Computed values

Task: estimate the revPBE result for IrRh2Co9 (space group No. 189).
Answer: DOS within ~0.4 eV of EF 1.089 states/eV per atom, spin polarization near the Fermi level -35.30 % and highest spin magnetic moment among all atomic sites 1.848 Bohr magnetons

Task: estimate the GGA-PBE result for neutral interstitial zirconium (Zr_i) in m-ZrO2 (periodic cell with 24 atoms).
Answer: maximum displacement of a host atom from its unrelaxed position 0.527 Å

Q: What does rSCAN give for a phosphorus-on-silicon substitution (PSi) in CsCl-type RuSi (space group No. 221) (1 in every 16 substituted)?
A: The DOS within ~0.4 eV of EF is 0.168 states/eV per atom.

Q: What does GGA-PBE give for MoW3Pt6Au6 (space group No. 107)?
A: The DOS within ~0.4 eV of EF is 1.461 states/eV per atom.

Task: estimate the PBE+D3 result for a CsKTe3(110) slab (space group No. 36) (13.9 Å thin film).
Answer: theoretical smallest valence-to-conduction band gap at the same k-point 0.671 eV

Q: What does GGA-PBEsol give for CrWN2 (space group Pmm2)?
A: The unit cell dimension a is 2.740 Å, the b-axis lattice constant is 2.774 Å and the length of lattice vector c is 4.767 Å.

Task: estimate the PET-MAD-S 1.6 (machine-learned potential) result for a CaSn(100) slab (space group No. 63) (9.6 Å thin film).
Answer: surface energy 1.0 J m⁻²

Task: estimate the PBE+D3(BJ) result for a two-dimensional crystal of SnGeSe4 (space group No. 10) (3 monolayers).
Answer: electron affinity χ 5.4 eV

Q: What does rVV10 give for a two-dimensional crystal of orthorhombic PbO (layer number N = 1)?
A: The electron affinity χ is 2.4 eV.

Q: What does GGA-PBE give for Si5GeN8 (space group No. 166)?
A: The static εr is 14.

Q: What does GGA-PBE give for a 2H-SiC(10-10) slab (space group No. 186) (10.7 Å slab, dangling bonds saturated with H)?
A: The electron affinity χ is 2.2 eV.

Q: What does GGA-PBEsol give for a Sc2InN3(100) slab (space group No. 11) (11.1 Å thin film)?
A: The WF is 5.2 eV.

Task: estimate the HSE06@PBE result for a sheet of MoSeTe (space group Cm) (2 layers).
Answer: theoretical energy gap 1.4 eV

Q: What does GGA-PBEsol give for a neutral Y vacancy in YNbSi4 (space group Amm2) (30-atom cell)?
A: The average nearest-neighbor outward relaxation at the defect site is -0.127 Å and the maximum displacement of a host atom from its unrelaxed position is 0.259 Å.

Task: estimate the WC result for a Hf2NiCu(010) slab (space group No. 38) (9.7 Å thin film).
Answer: WF 3.8 eV

Q: What does RPBE give for a lutetium-on-zirconium substitution (LuZr) (site 2 of 2) in HfZr3O8 (space group No. 38) (1 in every 6 substituted)?
A: The net spin magnetization integrated over the cell is 0.957 Bohr magnetons and the highest spin magnetic moment among all atomic sites is 0.051 Bohr magnetons.

Task: estimate the PBE+D3(BJ) result for a sheet of HfSSe (space group R3m) (2 layers).
Answer: cleavage energy Ecl 0.4 J m⁻²

Task: estimate the r²SCAN result for Y2Al3SnSi (space group No. 8).
Answer: DOS within ~0.2 eV of EF 0.279 states/eV per atom

Q: What does r2SCAN+rVV10 give for a FePdSi4(11-20) slab (space group No. 166) (5.6 Å thin film)?
A: The DOS within ~0.2 eV of EF is 0.379 states/eV per atom.

Q: What does MACE-MPA-0 (machine-learned potential) give for orthorhombic AgInS2?
A: The formation energy from the elements is -0.4 eV/atom.

Q: What does GGA-PBEsol give for a Cu2InAlO4(11-20) slab (space group No. 166) (4.6 Å thin film)?
A: The ionisation energy is 4.6 eV.

Task: estimate the GGA-PBE result for TiTaSi2 (space group No. 166).
Answer: DOS within ~0.2 eV of EF 0.614 states/eV per atom and avg. Fermi velocity vF 4.007 10⁵ m/s

Q: What does r²SCAN give for a gallium-on-carbon substitution (GaC) in minrecordite CaZnC2O6 (1 in every 8 substituted)?
A: The net spin magnetization integrated over the cell is 1 Bohr magnetons and the highest spin magnetic moment among all atomic sites is 0.159 Bohr magnetons.

Q: What does GGA-PBE give for a (11-20)-oriented film of CoFe (~9 Å thick, outermost Fe replaced by Mo) (remark: doubtful)?
A: The theoretical energy gap is 0.0 eV.